Computed values

## AsBaNa (space group F-43m, #216)
PBEsol+D3(BJ) results
bulk modulus: 31 GPa

## AlFe8 (space group I4/mmm, #139)
PET-OMat-S (machine-learned potential) results
bulk modulus: 136 GPa

## GaLaPdSi (space group R3m, #160)
PET-OMAD-S (machine-learned potential) results
bulk modulus: 94 GPa

## AgBGeO4 (space group I-4, #82)
DFT (PBEsol) results
bulk modulus: 102 GPa

## ordered In0.75Ga0.25Sb (space group I-42m, #121)
DFT (PBEsol) results
bulk modulus: 45 GPa

## Ag8TeF6 (space group R-3)
SevenNet-0 (machine-learned potential) results
bulk modulus: 55 GPa

## KInMoWO8 (space group P3m1)
DFT (PBEsol) results
bulk modulus: 31 GPa

## Hf2SnTa (space group Cmcm, #63)
DFT (PBEsol) results
bulk modulus: 141 GPa

## RbCuSe (space group P-6m2)
DFT (PBEsol) results
bulk modulus: 39 GPa

## CsF4MgRb (space group I4mm, #107)
DFT (PBEsol) results
bulk modulus: 37 GPa

## LaYZn2In2 (space group P-3m1)
DFT (PBEsol) results
bulk modulus: 67 GPa

## Sc6In2O (space group Fm-3m)
DFT (r2SCAN) results
bulk modulus: 81 GPa

## TiVC2 (space group P-6m2)
PET-OMAD-S (machine-learned potential) results
bulk modulus: 221 GPa

## GaAlB2Sb4 (space group Cm)
PET-MAD-S 1.6 (machine-learned potential) results
bulk modulus: 71 GPa

## Al4NiZn3 (space group P4/mmm, #123)
SevenNet-l3i5 (machine-learned potential) results
bulk modulus: 95 GPa

## Cd4Hg2STe5 (space group P3m1, #156)
Stillinger-Weber (force field) results
bulk modulus: 46 GPa

## FeRh2Ta (space group P4/mmm, #123)
DFT (PBEsol) results
bulk modulus: 240 GPa

## ordered In0.25Ga0.25Al0.5N (space group Cm, #8)
PET-OMAD-S (machine-learned potential) results
bulk modulus: 174 GPa